DFT results

[HSE06 on r2SCAN geometries] amorphous 2:1:3 indium-gallium-zinc oxide, Zn atom (bonded to 4 O; 3.58 Å from the defect) at an O vacancy holding one H (charge +1; as H on metal; the missing O was bonded to 1 Ga and 3 Zn; nearest metals Zn at 1.8 Å, Zn at 2.0 Å, Zn at 2.3 Å, Ga at 2.9 Å and Zn at 3.4 Å) (remark: such values missed their lab check; a learned potential made the glass): quadrupole coupling C_Q of ⁶⁷Zn = 19.6 MHz
[HSE06 on r2SCAN geometries] amorphous indium zinc oxide with an atomic In:Zn ratio of 1:5, Zn atom (bonded to 4 O; 3.37 Å from the defect) at interstitial H (charge -1; as H on metal; nearest metals Zn at 1.6 Å, Zn at 1.7 Å, Zn at 2.4 Å, Zn at 2.5 Å and In at 3.1 Å) (remark: such values missed their lab check; a learned potential made the glass; usually not the lowest form at this charge): quadrupole coupling C_Q of ⁶⁷Zn = -10.1 MHz
[DFT-r2SCAN] amorphous 1:3:6 indium-gallium-zinc oxide, Zn atom (bonded to 4 O at 1.93 to 2.02 Å), defect-free, quenched sample 8 (remark: such values missed their lab check; a learned potential made the glass): quadrupole coupling C_Q of ⁶⁷Zn = 14.5 MHz, field-gradient asymmetry η = 0.52
[HSE06 on r2SCAN geometries] amorphous In-Ga-Zn oxide (In:Ga:Zn = 4:1:1), Zn atom (bonded to 4 O at 1.89 to 2.06 Å), defect-free, quenched sample 7 (remark: such values missed their lab check; a learned potential made the glass): quadrupole coupling C_Q of ⁶⁷Zn = 23.9 MHz
[LAK on r2SCAN geometries] amorphous In-Zn oxide (In:Zn = 1:2), Zn atom (bonded to 4 O; 3.92 Å from the defect) at an O vacancy holding two H (charge 0; as two H on metals; the missing O was bonded to 2 In and 1 Zn; nearest metals Zn at 1.8 Å, In at 1.9 Å, In at 2.4 Å, In at 3.1 Å and Zn at 3.6 Å) (remark: such values missed their lab check; a learned potential made the glass): quadrupole coupling C_Q of ⁶⁷Zn = 20.2 MHz
[DFT-r2SCAN] amorphous 3:2:1 indium-gallium-zinc oxide, Zn atom (bonded to 4 O at 1.91 to 2.12 Å), defect-free, quenched sample 4 (remark: such values missed their lab check; a learned potential made the glass): quadrupole coupling C_Q of ⁶⁷Zn = 32.1 MHz, field-gradient asymmetry η = 0.45
[DFT-r2SCAN] amorphous gallium zinc oxide with an atomic Ga:Zn ratio of 1:1, Zn atom (bonded to 4 O at 1.91 to 2.08 Å) (the higher in coupling of 2 such), defect-free, quenched sample 8 (remark: such values missed their lab check; a learned potential made the glass): quadrupole coupling C_Q of ⁶⁷Zn = 24.6 MHz, field-gradient asymmetry η = 0.71
[LAK on r2SCAN geometries] amorphous indium zinc oxide with an atomic In:Zn ratio of 1:3, Zn atom (bonded to 4 O; 2.99 Å from the defect) at two interstitial H from a split H2 (charge 0; as one H on metal and a hydroxyl; the metals nearest to either H are Zn at 1.6 Å, Zn at 2.3 Å, Zn at 2.4 Å, Zn at 2.4 Å and Zn at 2.6 Å) (remark: such values missed their lab check; a learned potential made the glass): quadrupole coupling C_Q of ⁶⁷Zn = -16.2 MHz